r²SCAN+rVV10 predicts that Mg4ZnSTeSe3 (P1) has an excess enthalpy over a mechanical mixture of P1 Mg4ZnSSe4 and P1 Mg4ZnSTe4 of 15.42 meV/atom.